First-principles data

Sc4RhNi2 (R-3m), neutral Sc vacancy (11-fold site), 28-atom cell / LDA / density of states within about 0.4 eV of the Fermi level: 0.708 states/eV per atom
Zn2PdMg4 (R-3m) / r²SCAN / density of states within about 0.4 eV of the Fermi level: 0.310 states/eV per atom
RhNb3 (Pm-3n), Ta(Nb), substituted fraction x = 1/24 / r2SCAN+SOC / density of states within about 0.4 eV of the Fermi level: 0.808 states/eV per atom
Ga12TiY3 (P4/mmm) / HISS / density of states within about 0.4 eV of the Fermi level: 0.342 states/eV per atom